formula  symmetry  theory  average of the 6 shortest interatomic distances from the W site [Å]
HfW$_{3}$C$_{2}$N$_{2}$  No. 12  DFT (r2SCAN)  2.213